Relaxed structures from a DFT study of interstitial V at the Frank partial of interstitial type in Si (Fd-3m)

They can include metastable forms and reference structures, such as a clean host or a free molecule. Learned potentials proposed many of the starting structures, and made any amorphous part.

The defect in the dipole's cell (Si624V, charge +2, net moment 2.1 μB), relaxed in r2SCAN:
625
Lattice="20.0514 -20.3168 -0.0005 20.2121 20.3168 -0.0013 0 0 15.3992" pbc="T T T"
Si 25.354 -12.397 0.018
Si 25.37 -10.054 0.049
Si 18.65 -9.757 0.017
Si 14.12 -9.161 0.004
Si 20.9 -9.007 0.033
Si 14.138 -6.77 0.039
Si 23.3 5.948 0.026
Si 18.8 9.016 0.029
Si 21.044 9.776 0.003
Si 14.347 12.377 0.028
Si 27.657 -9.539 0.089
Si 27.661 -7.16 0.099
Si 20.928 -6.655 0.065
Si 29.943 -6.656 0.102
Si 23.21 -5.964 0.082
Si 16.373 -5.9 0.059
Si 23.252 -3.584 0.11
Si 16.384 -3.522 0.104
Si 25.543 -2.87 0.136
Si 11.805 -2.813 0.113
Si 18.66 -2.74 0.105
Si 18.671 -0.368 0.148
Si 20.923 0.389 0.118
Si 21.001 2.761 0.083
Si 27.793 3.018 0.057
Si 16.446 3.597 0.117
Si 23.265 3.569 0.055
Si 16.493 5.971 0.084
Si 9.775 6.552 0.123
Si 18.769 6.666 0.057
Si 12.045 7.119 0.107
Si 12.045 9.497 0.092
Si 14.329 10.034 0.054
Si 29.953 -4.294 0.171
Si 25.393 -0.434 0.168
Si 14.162 2.883 0.152
Si 9.756 4.155 0.17
Si 14.176 0.466 0.262
Si 11.915 -0.299 0.418
Si 27.484 0.629 0.559
Si 8.305 -1.337 1.476
Si 6.018 -1.134 1.605
Si 33.743 -1.15 1.743
Si 5.956 1.128 1.667
Si 33.596 1.109 1.715
Si 31.28 1.32 1.674
Si 22.095 18.352 1.746
Si 19.742 -19.146 1.777
Si 6.389 -4.76 1.842
Si 8.508 -3.633 1.839
Si 35.862 -1.962 1.787
V 29.345 -0.636 1.778
Si 3.846 1.96 1.753
Si 37.804 1.978 1.77
Si 22.135 16.012 1.84
Si 19.948 19.16 1.772
Si 24.113 -16.056 1.878
Si 17.556 -15.996 1.857
Si 19.751 -15.199 1.869
Si 26.439 -13.252 1.942
Si 13.073 -13.207 1.877
Si 19.752 -12.868 1.904
Si 15.26 -12.233 1.896
Si 21.988 -12.138 1.921
Si 15.274 -9.874 1.927
Si 10.812 -9.556 1.89
Si 17.503 -9.018 1.945
Si 10.861 -7.181 1.886
Si 33.344 -4.767 1.926
Si 35.634 -4.265 1.889
Si 31.162 3.659 1.852
Si 26.605 3.847 1.922
Si 6.36 4.74 1.902
Si 33.298 4.777 1.853
Si 26.654 6.219 1.904
Si 28.83 7.263 1.878
Si 22.19 9.045 1.932
Si 28.885 9.631 1.883
Si 24.414 9.912 1.911
Si 17.713 12.144 1.922
Si 24.43 12.265 1.883
Si 19.945 12.882 1.897
Si 26.616 13.232 1.863
Si 19.943 15.213 1.864
Si 28.741 -10.452 2.019
Si 22.015 -9.802 1.955
Si 24.292 -9.176 1.974
Si 31.016 -7.543 2.033
Si 24.328 -6.809 1.999
Si 17.523 -6.657 1.98
Si 26.612 -6.19 2.017
Si 12.984 -6.027 1.967
Si 19.785 -5.882 1.993
Si 26.707 -3.777 2.027
Si 12.972 -3.593 2.029
Si 19.816 -3.52 2.027
Si 22.102 -2.782 2.034
Si 15.233 -2.739 2.038
Si 22.021 -0.406 2.046
Si 24.233 0.39 2.039
Si 17.586 2.795 2.045
Si 24.408 2.802 1.98
Si 19.868 3.534 2.017
Si 19.907 5.896 1.985
Si 13.109 6.191 2.036
Si 22.163 6.686 1.961
Si 15.389 6.814 2.008
Si 8.694 7.486 2.033
Si 15.415 9.175 1.98
Si 17.688 9.81 1.953
Si 10.966 10.405 2.023
Si 13.265 13.225 1.956
Si 29.013 -3.162 2.067
Si 17.565 0.42 2.099
Si 10.789 3.15 2.129
Si 13.07 3.788 2.07
Si 15.302 -0.345 2.162
Si 10.878 0.715 2.419
Si 27.493 0.789 3.111
Si 8.828 -0.068 3.34
Si 5.039 -1.922 3.551
Si 7.153 1.596 3.586
Si 34.638 1.932 3.624
Si 20.756 -18.339 3.703
Si 32.621 -1.641 3.698
Si 2.884 -1.153 3.661
Si 36.862 -1.149 3.704
Si 31.026 0.097 3.671
Si 2.843 1.16 3.679
Si 36.8 1.165 3.685
Si 18.947 18.349 3.704
Si 20.826 -15.997 3.789
Si 23.044 -15.258 3.805
Si 16.461 -15.228 3.785
Si 16.429 -12.904 3.818
Si 23.075 -12.944 3.843
Si 18.644 -12.093 3.832
Si 11.96 -10.214 3.817
Si 9.713 -6.533 3.803
Si 5.186 -4.212 3.758
Si 9.732 -4.144 3.788
Si 27.81 3.084 3.776
Si 7.439 3.882 3.823
Si 29.962 4.232 3.776
Si 34.501 4.228 3.772
Si 29.987 6.609 3.797
Si 32.127 7.741 3.802
Si 25.568 9.222 3.848
Si 27.739 10.268 3.815
Si 21.054 12.115 3.825
Si 27.787 12.63 3.795
Si 16.625 12.943 3.846
Si 23.264 12.931 3.807
Si 16.656 15.257 3.813
Si 23.228 15.25 3.771
Si 18.869 16.007 3.786
Si 25.357 -12.392 3.867
Si 25.374 -10.048 3.898
Si 18.655 -9.751 3.866
Si 27.661 -9.525 3.937
Si 14.122 -9.157 3.854
Si 20.907 -8.998 3.882
Si 27.667 -7.141 3.943
Si 14.141 -6.767 3.889
Si 20.942 -6.644 3.912
Si 16.377 -5.897 3.909
Si 23.228 -5.95 3.923
Si 32.265 -3.923 3.859
Si 23.296 -3.564 3.944
Si 25.609 -2.842 3.934
Si 25.51 -0.393 3.866
Si 21.021 2.758 3.944
Si 23.289 3.558 3.924
Si 23.314 5.937 3.888
Si 16.494 5.972 3.936
Si 18.77 6.667 3.91
Si 25.537 6.841 3.876
Si 18.799 9.017 3.88
Si 12.044 9.497 3.946
Si 21.044 9.776 3.857
Si 14.328 10.033 3.905
Si 14.348 12.375 3.879
Si 29.945 -6.605 3.972
Si 29.953 -4.224 3.993
Si 16.39 -3.519 3.954
Si 11.805 -2.813 3.965
Si 18.668 -2.738 3.957
Si 18.704 -0.366 4.019
Si 20.973 0.386 4.004
Si 14.163 2.885 4.003
Si 16.448 3.598 3.97
Si 9.755 4.156 4.021
Si 9.774 6.552 3.973
Si 12.044 7.12 3.959
Si 28.889 -0.744 4.147
Si 14.176 0.467 4.115
Si 11.915 -0.299 4.27
Si 8.3 -1.337 5.326
Si 6.013 -1.133 5.454
Si 5.95 1.129 5.518
Si 19.743 -19.144 5.625
Si 35.91 -1.973 5.643
Si 33.815 -1.13 5.611
Si 33.768 1.138 5.581
Si 31.503 1.413 5.554
Si 3.84 1.961 5.604
Si 37.806 1.981 5.621
Si 22.094 18.355 5.597
Si 19.946 19.162 5.626
Si 24.111 -16.055 5.728
Si 17.554 -15.994 5.707
Si 19.75 -15.2 5.718
Si 13.084 -13.191 5.727
Si 15.269 -12.222 5.746
Si 10.812 -9.567 5.743
Si 10.861 -7.188 5.737
Si 6.388 -4.759 5.692
Si 35.646 -4.268 5.742
Si 8.507 -3.632 5.689
Si 31.176 3.705 5.701
Si 33.308 4.801 5.703
Si 28.837 7.231 5.738
Si 28.888 9.609 5.739
Si 24.429 12.265 5.737
Si 19.943 12.884 5.747
Si 26.615 13.233 5.716
Si 19.942 15.214 5.714
Si 22.134 16.015 5.69
Si 26.438 -13.25 5.792
Si 19.751 -12.868 5.753
Si 21.987 -12.14 5.77
Si 15.28 -9.865 5.777
Si 22.013 -9.804 5.804
Si 24.289 -9.18 5.823
Si 17.51 -9.011 5.794
Si 24.318 -6.815 5.849
Si 17.532 -6.649 5.828
Si 12.984 -6.03 5.817
Si 19.798 -5.873 5.84
Si 33.354 -4.766 5.779
Si 24.47 2.776 5.839
Si 26.72 3.63 5.819
Si 6.358 4.741 5.751
Si 19.912 5.895 5.836
Si 26.717 6.072 5.785
Si 22.17 6.68 5.815
Si 22.192 9.041 5.784
Si 15.414 9.175 5.831
Si 17.687 9.811 5.803
Si 24.414 9.912 5.77
Si 17.713 12.145 5.773
Si 13.269 13.227 5.807
Si 28.741 -10.446 5.867
Si 31.018 -7.53 5.889
Si 26.599 -6.199 5.866
Si 26.645 -3.785 5.895
Si 12.973 -3.595 5.879
Si 19.839 -3.509 5.87
Si 22.138 -2.777 5.873
Si 15.235 -2.74 5.887
Si 22.193 -0.401 5.893
Si 24.49 0.384 5.892
Si 17.592 2.794 5.896
Si 19.877 3.532 5.87
Si 13.069 3.788 5.92
Si 13.108 6.191 5.886
Si 15.388 6.814 5.858
Si 8.693 7.491 5.882
Si 10.965 10.414 5.874
Si 28.964 -3.337 6.048
Si 15.305 -0.346 6.012
Si 17.57 0.419 5.951
Si 10.787 3.15 5.979
Si 10.875 0.715 6.269
Si 29.026 -0.981 6.484
Si 8.824 -0.067 7.188
Si 30.974 0.026 7.348
Si 5.035 -1.92 7.402
Si 7.149 1.597 7.436
Si 32.633 -1.627 7.531
Si 2.88 -1.151 7.514
Si 2.836 1.162 7.531
Si 34.705 1.947 7.516
Si 20.747 -18.339 7.559
Si 20.823 -15.996 7.64
Si 16.462 -15.222 7.637
Si 5.184 -4.209 7.607
Si 9.732 -4.147 7.636
Si 36.873 -1.148 7.572
Si 36.847 1.166 7.561
Si 34.504 4.238 7.628
Si 27.788 12.624 7.644
Si 23.227 15.254 7.62
Si 18.872 16.007 7.638
Si 18.955 18.349 7.564
Si 23.042 -15.259 7.656
Si 16.431 -12.901 7.669
Si 23.074 -12.945 7.693
Si 25.355 -12.392 7.717
Si 18.644 -12.094 7.682
Si 11.959 -10.227 7.67
Si 25.372 -10.049 7.748
Si 18.653 -9.753 7.716
Si 14.121 -9.162 7.704
Si 20.902 -9.005 7.732
Si 14.143 -6.77 7.738
Si 9.712 -6.537 7.652
Si 32.278 -3.911 7.705
Si 7.437 3.883 7.672
Si 29.96 4.18 7.651
Si 23.328 5.92 7.736
Si 29.984 6.571 7.658
Si 25.561 6.797 7.714
Si 32.123 7.725 7.655
Si 18.799 9.017 7.728
Si 25.58 9.193 7.688
Si 21.043 9.777 7.705
Si 27.741 10.259 7.664
Si 21.053 12.116 7.674
Si 14.348 12.376 7.731
Si 16.625 12.943 7.698
Si 23.261 12.936 7.655
Si 16.659 15.256 7.668
Si 27.659 -9.525 7.788
Si 27.664 -7.141 7.798
Si 20.933 -6.654 7.763
Si 23.213 -5.968 7.777
Si 16.379 -5.897 7.757
Si 23.261 -3.591 7.806
Si 16.396 -3.518 7.8
Si 25.55 -2.888 7.827
Si 11.804 -2.815 7.813
Si 18.68 -2.738 7.8
Si 18.74 -0.367 7.849
Si 21.031 0.379 7.824
Si 21.042 2.752 7.788
Si 27.907 2.824 7.753
Si 23.317 3.539 7.771
Si 16.447 3.597 7.817
Si 16.493 5.971 7.783
Si 9.772 6.554 7.822
Si 18.769 6.667 7.757
Si 12.042 7.122 7.808
Si 12.043 9.501 7.796
Si 14.328 10.035 7.756
Si 29.951 -6.64 7.854
Si 29.982 -4.272 7.94
Si 25.554 -0.464 7.885
Si 14.162 2.883 7.85
Si 9.753 4.157 7.87
Si 14.173 0.465 7.961
Si 11.913 -0.3 8.117
Si 27.813 0.29 8.094
Si 8.3 -1.337 9.173
Si 6.014 -1.132 9.303
Si 31.415 1.333 9.31
Si 5.947 1.13 9.367
Si 33.7 1.132 9.399
Si 19.75 -19.144 9.495
Si 6.387 -4.76 9.54
Si 8.506 -3.632 9.537
Si 35.89 -1.967 9.501
Si 33.791 -1.129 9.461
Si 3.836 1.961 9.456
Si 37.816 1.982 9.501
Si 22.134 16.019 9.539
Si 22.094 18.358 9.453
Si 19.946 19.163 9.488
Si 24.111 -16.056 9.578
Si 17.552 -15.993 9.56
Si 19.749 -15.2 9.57
Si 26.437 -13.251 9.642
Si 13.079 -13.207 9.58
Si 19.751 -12.869 9.605
Si 15.263 -12.23 9.597
Si 21.986 -12.141 9.621
Si 15.275 -9.872 9.627
Si 10.811 -9.571 9.592
Si 17.505 -9.017 9.644
Si 10.862 -7.191 9.586
Si 33.353 -4.762 9.627
Si 35.645 -4.267 9.594
Si 31.183 3.645 9.555
Si 6.357 4.74 9.601
Si 33.3 4.781 9.563
Si 26.718 6.05 9.641
Si 28.836 7.219 9.59
Si 22.192 9.039 9.627
Si 28.888 9.6 9.589
Si 24.416 9.907 9.602
Si 17.714 12.144 9.623
Si 24.43 12.262 9.577
Si 19.943 12.884 9.596
Si 26.614 13.232 9.562
Si 19.944 15.214 9.565
Si 28.741 -10.447 9.718
Si 22.011 -9.806 9.655
Si 24.288 -9.182 9.675
Si 24.313 -6.819 9.702
Si 17.526 -6.655 9.679
Si 26.596 -6.207 9.726
Si 12.985 -6.032 9.666
Si 19.789 -5.881 9.691
Si 12.975 -3.596 9.726
Si 19.823 -3.517 9.724
Si 22.113 -2.787 9.733
Si 15.237 -2.741 9.732
Si 17.593 2.792 9.738
Si 24.468 2.755 9.702
Si 19.878 3.529 9.707
Si 26.73 3.599 9.683
Si 19.912 5.892 9.679
Si 13.108 6.187 9.732
Si 22.17 6.678 9.653
Si 15.387 6.813 9.705
Si 8.693 7.489 9.732
Si 15.414 9.173 9.679
Si 17.686 9.81 9.651
Si 10.967 10.402 9.734
Si 13.268 13.229 9.659
Si 31.021 -7.546 9.76
Si 26.631 -3.797 9.756
Si 22.143 -0.41 9.77
Si 15.311 -0.347 9.85
Si 17.58 0.417 9.78
Si 24.415 0.358 9.793
Si 10.787 3.149 9.826
Si 13.068 3.785 9.765
Si 28.914 -3.18 9.853
Si 10.874 0.715 10.115
Si 28.815 -0.733 10.196
Si 8.825 -0.067 11.036
Si 30.853 0.032 11.149
Si 5.04 -1.92 11.252
Si 32.547 -1.617 11.349
Si 7.151 1.596 11.283
Si 20.754 -18.338 11.422
Si 2.886 -1.152 11.367
Si 36.856 -1.149 11.426
Si 2.842 1.16 11.389
Si 36.79 1.164 11.413
Si 34.627 1.925 11.357
Si 18.942 18.349 11.42
Si 20.825 -15.996 11.49
Si 23.044 -15.258 11.506
Si 16.456 -15.231 11.491
Si 16.425 -12.908 11.52
Si 23.074 -12.945 11.543
Si 18.639 -12.099 11.533
Si 11.958 -10.23 11.519
Si 9.712 -6.535 11.499
Si 5.185 -4.209 11.456
Si 9.733 -4.146 11.483
Si 32.262 -3.906 11.546
Si 7.437 3.882 11.521
Si 29.955 4.161 11.497
Si 34.497 4.223 11.484
Si 29.986 6.559 11.507
Si 25.544 6.819 11.544
Si 32.12 7.721 11.505
Si 25.572 9.208 11.526
Si 21.041 9.777 11.548
Si 27.738 10.263 11.508
Si 21.053 12.116 11.521
Si 27.788 12.627 11.49
Si 16.628 12.941 11.548
Si 23.26 12.938 11.495
Si 16.661 15.255 11.517
Si 23.227 15.256 11.466
Si 18.872 16.007 11.488
Si 25.356 -12.392 11.568
Si 25.373 -10.049 11.599
Si 18.648 -9.758 11.567
Si 27.661 -9.528 11.64
Si 14.119 -9.164 11.554
Si 20.898 -9.01 11.582
Si 14.139 -6.772 11.588
Si 20.926 -6.659 11.615
Si 23.206 -5.973 11.631
Si 16.374 -5.901 11.607
Si 21.022 2.754 11.635
Si 23.293 3.548 11.609
Si 23.316 5.928 11.58
Si 16.492 5.97 11.63
Si 18.767 6.667 11.601
Si 18.798 9.016 11.575
Si 12.049 9.481 11.644
Si 14.33 10.031 11.604
Si 14.352 12.373 11.578
Si 27.659 -7.144 11.652
Si 29.93 -6.585 11.682
Si 29.946 -4.18 11.744
Si 23.246 -3.596 11.661
Si 16.387 -3.522 11.652
Si 25.534 -2.893 11.688
Si 11.805 -2.814 11.66
Si 18.665 -2.741 11.652
Si 18.702 -0.369 11.699
Si 20.971 0.381 11.675
Si 27.877 2.835 11.652
Si 14.161 2.883 11.697
Si 16.445 3.596 11.661
Si 9.754 4.154 11.719
Si 9.773 6.55 11.671
Si 12.046 7.109 11.657
Si 25.499 -0.469 11.777
Si 14.175 0.465 11.802
Si 11.914 -0.3 11.961
Si 27.742 0.304 12.063
Si 8.305 -1.336 13.023
Si 6.018 -1.133 13.154
Si 5.957 1.129 13.219
Si 31.315 1.309 13.157
Si 19.729 -19.145 13.342
Si 35.841 -1.963 13.342
Si 33.721 -1.14 13.288
Si 33.618 1.121 13.257
Si 3.848 1.961 13.307
Si 37.785 1.977 13.345
Si 22.096 18.353 13.302
Si 19.95 19.161 13.334
Si 24.113 -16.055 13.428
Si 17.554 -15.997 13.409
Si 19.75 -15.202 13.419
Si 13.073 -13.213 13.429
Si 15.258 -12.235 13.447
Si 10.81 -9.566 13.44
Si 10.86 -7.188 13.434
Si 6.389 -4.757 13.388
Si 35.639 -4.268 13.436
Si 8.509 -3.631 13.386
Si 31.161 3.637 13.414
Si 33.291 4.772 13.414
Si 28.832 7.231 13.43
Si 28.886 9.609 13.433
Si 24.405 9.927 13.438
Si 24.425 12.276 13.419
Si 19.945 12.882 13.446
Si 26.614 13.236 13.408
Si 19.944 15.212 13.415
Si 22.135 16.012 13.391
Si 26.438 -13.252 13.492
Si 19.749 -12.871 13.454
Si 21.985 -12.143 13.471
Si 15.273 -9.876 13.477
Si 22.009 -9.807 13.505
Si 24.286 -9.184 13.526
Si 17.502 -9.02 13.494
Si 17.522 -6.658 13.529
Si 12.983 -6.031 13.515
Si 19.784 -5.883 13.543
Si 33.35 -4.767 13.464
Si 24.427 2.779 13.544
Si 26.664 3.692 13.502
Si 6.359 4.74 13.451
Si 19.903 5.897 13.527
Si 26.689 6.113 13.476
Si 22.158 6.687 13.497
Si 22.186 9.047 13.474
Si 15.416 9.173 13.529
Si 17.689 9.809 13.502
Si 17.715 12.143 13.473
Si 13.266 13.224 13.499
Si 28.741 -10.453 13.567
Si 31.018 -7.551 13.569
Si 24.31 -6.82 13.554
Si 26.593 -6.211 13.58
Si 26.624 -3.8 13.61
Si 12.971 -3.596 13.576
Si 19.813 -3.52 13.576
Si 22.1 -2.786 13.585
Si 15.231 -2.741 13.584
Si 22.075 -0.409 13.612
Si 17.552 0.419 13.63
Si 24.315 0.38 13.622
Si 17.582 2.794 13.587
Si 19.863 3.535 13.554
Si 13.071 3.784 13.617
Si 13.11 6.186 13.585
Si 15.389 6.812 13.556
Si 8.694 7.485 13.581
Si 10.967 10.397 13.562
Si 28.914 -3.207 13.727
Si 15.294 -0.347 13.701
Si 10.789 3.149 13.677
Si 10.88 0.714 13.965
Si 28.764 -0.773 14.227
Si 8.831 -0.069 14.888
Si 5.043 -1.923 15.102
Si 30.855 -0.02 15.055
Si 7.159 1.595 15.135
Si 32.552 -1.665 15.226
Si 2.889 -1.154 15.213
Si 2.845 1.159 15.231
Si 34.586 1.92 15.203
Si 20.758 -18.339 15.257
Si 20.826 -15.997 15.339
Si 16.459 -15.233 15.337
Si 9.712 -6.531 15.348
Si 5.187 -4.212 15.307
Si 9.732 -4.143 15.334
Si 36.844 -1.151 15.257
Si 36.761 1.162 15.26
Si 29.943 4.203 15.344
Si 34.5 4.221 15.327
Si 27.787 12.635 15.338
Si 23.23 15.249 15.319
Si 18.867 16.007 15.337
Si 18.934 18.35 15.257
Si 23.044 -15.259 15.356
Si 16.425 -12.909 15.368
Si 23.073 -12.946 15.393
Si 18.639 -12.099 15.382
Si 11.958 -10.22 15.368
Si 32.253 -3.954 15.39
Si 7.44 3.882 15.372
Si 29.983 6.592 15.354
Si 25.511 6.88 15.372
Si 32.122 7.733 15.353
Si 25.556 9.249 15.364
Si 27.736 10.275 15.353
Si 21.055 12.115 15.373
Si 16.624 12.943 15.396
Si 23.265 12.93 15.351
Si 16.654 15.258 15.365
